Computed values

Crystal; Symmetry; Case; Functional; Remark; Segregation energy to the dislocation, sign chosen so that positive means attraction [eV]
Ta; Im-3m; Ti on Ta's site at the 1/2⟨111⟩ 71° mixed dislocation, Burgers vector 1/2⟨111⟩, line along ⟨111⟩, glide plane (110), one defect per 8.5 Å of line; r2SCAN on PBEsol geometries; this method missed its lab check; 0.36
cubic tungsten; Im-3m; Cr_W at a ⟨100⟩-type edge dislocation, ⟨100⟩(011) slip system, dislocation line along ⟨011⟩, one defect every 8.9 Å along the dislocation; RPBE on PBEsol geometries; the same calculation in r2SCAN missed its lab check; 1.30